## Ag2Cr3Os2 (No. 139)
DFT (r2SCAN) results
maximum local magnetic moment: 2.98 μB
μ0M: 0.85 T
unsigned degree of spin polarisation at EF: 27 %
E(lowest non-FM order) − E(FM): 6 meV per magnetic atom

## Ba3N39Na6Zr26 (No. 146)
DFT (r2SCAN) results
volumetric mass density: 5.32 g/cc
decomposition energy (negative if stable): 41 meV atom⁻¹
E_coh per atom: 6.31 eV/atom
total density of states (TDOS) at EF: 0.21 per eV per atom

## Co2IrGe3As3 (Pc)
DFT (r2SCAN) results
volumetric mass density: 8.72 g/cc
decomposition energy (negative if stable): 80 meV atom⁻¹
E_coh per atom: 4.28 eV/atom
total density of states (TDOS) at EF: 0.20 per eV per atom

## SrLuCuS3 (Cmcm)
DD-r²SCANH with spin-orbit coupling results
DD-r²SCANH direct–fundamental gap difference Eg,dir − Eg: 0.22 eV

## O13Ru4Tl4 (No. 51)
DFT (r2SCAN) results
V/N: 12.8 Å³ per atom

## (011) Hf4LiO39ScZr15 surface (No. 1)
DFT (r2SCAN) results
remark: may be polar
γ_surf: 1.34 J/m²

## CrCuO4 (No. 74)
r²SCAN+U+rVV10 results
theoretical energy gap: 1.74 eV

## Y7Cu16O29(BO3) (P1)
hybrid DFT (HSE06) results
theoretical energy gap: 1.82 eV

## Dy3Se6Y (No. 148), point defect Ca_Dy
the study of a defect (r²SCAN, against HSE06's band edges, with one trapped carrier's self-interaction removed) results
ΔEf of the defect at midgap under optimal growth conditions for its formation: -0.25 eV

## ordered K0.5Na0.5TaO3 (No. 160)
DFT (r2SCAN) results
V/N: 12.5 Å³ per atom

## Co16Ni13 (I-43m)
DFT (r2SCAN) results
formation enthalpy: 0.07 eV/atom

## OZr2 (No. 162)
DFT (r2SCAN) results
net spin moment: 0.00 μB per atom